{"formula": "TMS-functionalized α-cristobalite SiO2(101) with 2.4 O-TMS and 2.4 OH per nm²", "case": "O atom (in a molecule with no bond to the surface; bonded to C; accepting 2 H bonds from O) of intact adsorbed 2,2,6,6-tetramethyl-3,5-heptanedione (enol), adsorbate coverage of 0.61 per nm²", "xc": "r2SCAN ΔSCF on r2SCAN+rVV10 geometries", "remark": "its lab check passed, but had no case like this; one of several forms of this termination", "core-level O 1s binding energy (from the vacuum level of the adsorbate-free surface, calibrated to one measured line) [eV]": 536.98, "core-level O 1s binding-energy shift (relative to the substrate's own line) [eV]": -0.29, "initial-state part of the O 1s shift (relative to the substrate's own line) [eV]": 0.46, "final-state (screening) part of the O 1s shift (relative to the substrate's own line) [eV]": -0.75}